DFT results

When CaF<sub>2</sub>(100) surface (Fm-3m) (fluorite-type structure, 16.3 Å slab, relaxed in the 1×1 cell, a cut that shares one atomic plane's atoms between the two sides, with F outermost on both sides, for the Ca atom 1.07 Å below the outermost atom) is calculated with DFT (r2SCAN) (remark: may depend on the slab's thickness), the z − z<sub>bulk</sub> (z along the outward surface normal) is 0.03 angstrom, the in-plane shift Δr<sub>∥</sub> from the bulk lattice site is 0.00 angstrom, the QTAIM atomic charge is 1.68 e and the closest Ca-F contact is 2.2 angstrom.

When the open [11-2] step on the (111) surface of NiSi<sub>2</sub> (CaF2 structure type, unreconstructed, terraces ending in a complete Si-Ni-Si trilayer, single-layer step, from (375) vicinal surface (9.5 Å terraces), first metastable edge termination in PBEsol above the ground state, at intermediate chemical potentials, least-coordinated Si is 5-fold, stoichiometric, the 5-fold coordinated Ni (r ≤ 2.80 Å)) is calculated with DFT-PBEsol, the outward displacement from the bulk position normal to the vicinal surface is -0.20 angstrom, the average relative bond-length change Δd/d<sub>bulk</sub> is -2.7 % and the occupied d-band center relative to the Fermi level is -2.49 eV.

We ran DFT-PBEsol on a kink in a ledge lying along [1-11] on the (110) surface plane of AlNi (Pm-3m) (unreconstructed vicinal (10 7 -2) surface, kink spacing 11.6 Å, terrace width 8.5 Å, kink short by 0.5 Al atoms relative to bulk and terraces, Al atom with 13 neighbours within 2.98 Å) and found that its outward displacement from the bulk position normal to the vicinal surface is -0.03 angstrom and its average relative bond-length change Δd/d<sub>bulk</sub> is -0.4 %.

When the (001) surface of FeNi (P4/mmm) (L10 structure, 17.7 Å slab, relaxed in the 1×1 cell, cut between atomic planes 1.77 Å apart, with Ni outermost on one side and Fe on the other, on the side cut with Ni outermost, for the Fe atom 1.68 Å below the outermost atom) is calculated with DFT-PBEsol, the z − z<sub>bulk</sub> (z along the outward surface normal) is 0.00 angstrom, the in-plane shift Δr<sub>∥</sub> from the bulk lattice site is 0.00 angstrom, the QTAIM atomic charge is 0.27 e, the closest Fe-Ni contact is 2.426 angstrom and the magnetic moment on the atom is 2.54 μB.

When a kink in the step along [1-11] on the (110) surface of W (Im-3m) (unreconstructed, from the vicinal (17 14 -5) surface with kinks 11.8 Å apart and terraces 9.2 Å wide, for the W atom with 7 neighbours within 3.28 Å) is calculated with DFT-PBEsol, the outward displacement from the bulk position normal to the vicinal surface is -0.24 angstrom, the average relative bond-length change Δd/d<sub>bulk</sub> is -4.1 % and the occupied d-band center relative to the Fermi level is -2.16 eV.

We ran DFT (r2SCAN) on BN(111) surface (F-43m) (N termination, B site 0.01 Å deeper than the outermost atom, 18.8 Å slab with B-terminated back face, cleaved at a 1.56 Å interplanar gap, geometry optimized with 1×1 periodicity) (remark: may depend on the slab's thickness; the slab has begun to turn into another phase) and found that its z − z<sub>bulk</sub> (z along the outward surface normal) is 1.38 angstrom, its in-plane shift Δr<sub>∥</sub> from the bulk lattice site is 0.00 angstrom, its QTAIM atomic charge is 2.26 e, its closest B-N contact is 1.474 angstrom and its magnetic moment on the atom is 0.00 μB.

We ran DFT (r2SCAN) on CdSe(10-10) surface (P6<sub>3</sub>mc) (Se atom 1.49 Å beneath the outermost atom of a 18.8 Å wurtzite slab, cleaved across a 2.50 Å interplanar gap to expose Cd and Se on each face and relaxed with 1×1 periodicity) and found that its z − z<sub>bulk</sub> (z along the outward surface normal) is -0.02 angstrom, its in-plane shift Δr<sub>∥</sub> from the bulk lattice site is 0.02 angstrom, its QTAIM atomic charge is -0.79 e and its closest Se-Cd contact is 2.617 angstrom.

We ran DFT-PBEsol on the step along [010] on the (100) surface of Pt (Fm-3m) (unreconstructed, one layer high, from the vicinal (501) surface with terraces 9.8 Å wide, for the Pt atom with 9 neighbours within 3.32 Å) and found that its outward displacement from the bulk position normal to the vicinal surface is 0.15 angstrom, its average relative bond-length change Δd/d<sub>bulk</sub> is 0.1 % and its occupied d-band center relative to the Fermi level is -2.64 eV.